First-principles data

Formula & Symmetry & Case & Functional & Remark & Result \\
\hline
Sn$_4$H$_8$N$_2$S$_2$ & C2/c & +1% (001) biaxial strain & rVV10 & - & harmonic average of the effective mass of holes over crystal directions 2.225 m_e; strain-induced change in total energy 0.274 meV atom⁻¹; mean in-plane stress σ$_∥$ (positive = tensile) 0.247 GPa \\
Pb2GeO4 & I4/mmm & at 16 GPa & r²SCAN & - & harmonic average of the effective mass of holes over crystal directions 0.590 m_e \\
potassium palladium oxide (K$_2$PdO$_2$) & Cmc2$_1$ & - & LDA & - & harmonic average of the effective mass of holes over crystal directions 2.509 m_e \\
GeCl$_3$F$_3$Si & C2/m & pressure: 3 GPa & r2SCAN+rVV10+SOC & - & harmonic average of the effective mass of holes over crystal directions 1.284 m_e \\
PF$_3$ & Ama2 & -1.5% (100) biaxial strain & PBEsol+D3 & doubtful & harmonic average of the effective mass of holes over crystal directions 5.804 m_e \\
silver thallium zirconium sulfide (Ag$_3$TlZrS$_4$) & P-43m & keeping the Ag$_3$TlTiS$_4$ lattice & PBEsol & - & harmonic average of the effective mass of holes over crystal directions 0.712 m_e; elastic stiffness coefficient c$_{11}$ 84.98 GPa; elastic stiffness coefficient c$_{12}$ 40.99 GPa; elastic stiffness coefficient c$_{44}$ -3.54 GPa \\
BeAg2SiTe3S & P1 & - & PBEsol+D3 & - & harmonic average of the effective mass of holes over crystal directions 0.231 m_e \\
mercury iodide (HgI) & I4/mmm & pressure: 2 GPa & rev-vdW-DF2 & - & harmonic average of the effective mass of holes over crystal directions 0.367 m_e \\
ordered GaP$_{0.4}$As$_{0.2}$Sb$_{0.4}$ & Imm2 & - & r²SCAN & - & harmonic average of the effective mass of holes over crystal directions 0.117 m_e; Hill shear modulus 44.74 GPa; VRH Young's modulus 110.2 GPa; isotropic Poisson ratio (VRH) 0.231; hardness (Vickers, empirical estimate) 6.756 GPa \\
AgAlS2 & P42/m & - & r2SCAN+D3(BJ) & - & harmonic average of the effective mass of holes over crystal directions 0.801 m_e \\
AlVCl$_4$I$_2$ & C2/m & - & HSE06 & - & harmonic average of the effective mass of holes over crystal directions 1.754 m_e; maximum spin magnetic moment on a single atom 1.883 μ_B \\
NaSrTiNbO$_6$ & F-43m & - & PBEsol & doubtful & harmonic average of the effective mass of holes over crystal directions 1.389 m_e \\
C$_{14}$H$_4$S$_{12}$ & P-1 & -1% (001) biaxial strain & rVV10 & doubtful & harmonic average of the effective mass of holes over crystal directions 1.356 m_e \\
C$_4$H$_{12}$F$_4$O$_2$Se$_2$Sn$_2$ & P-1 & pressure: 2 GPa & rVV10 & - & harmonic average of the effective mass of holes over crystal directions 2.037 m_e \\
ordered ZrRhSb$_{0.75}$As$_{0.25}$ & P-43m & - & PBEsol & - & harmonic average of the effective mass of holes over crystal directions 0.419 m_e; Hill shear modulus 67.36 GPa; VRH Young's modulus 176.4 GPa; elastic stiffness coefficient c$_{11}$ 237.3 GPa; elastic stiffness coefficient c$_{12}$ 112.3 GPa \\
ordered Al$_{0.5}$Ga$_{0.5}$N & P3m1 & pressure: 3 GPa & PBEsol & - & harmonic average of the effective mass of holes over crystal directions 0.696 m_e \\
cesium silver gold selenide (CsAgAu$_2$Se$_2$) & C2/m & +0.8% (001) biaxial strain & r²SCAN & - & harmonic average of the effective mass of holes over crystal directions 0.496 m_e; strain-induced change in total energy 0.211 meV atom⁻¹; mean in-plane stress σ$_∥$ (positive = tensile) 0.126 GPa \\
ZrICl & P1 & P1 order & LDA & - & harmonic average of the effective mass of holes over crystal directions 0.889 m_e \\
Mg$_4$HgPbSe$_4$Te$_2$ & Cm & -3% (010) biaxial strain & SCAN+rVV10 & - & harmonic average of the effective mass of holes over crystal directions 1.300 m_e \\
B2SbAs & Cm & - & r2SCAN-L & - & harmonic average of the effective mass of holes over crystal directions 0.292 m_e \\
BeCu$_2$GeS$_4$ & Aem2 & - & TM & doubtful & harmonic average of the effective mass of holes over crystal directions 0.950 m_e \\
C$_{28}$H$_{26}$Pb$_2$ & P-1 & - & GLLB-SC & doubtful & harmonic average of the effective mass of holes over crystal directions 5.433 m_e \\
ordered ZnSe$_{0.5}$S$_{0.5}$ & P-4m2 & - & PBEsol+U+D4 & - & harmonic average of the effective mass of holes over crystal directions 0.313 m_e \\
C8H9ClN2O3 & P-1 & - & HSE06+D3 & doubtful & harmonic average of the effective mass of holes over crystal directions 4.236 m_e \\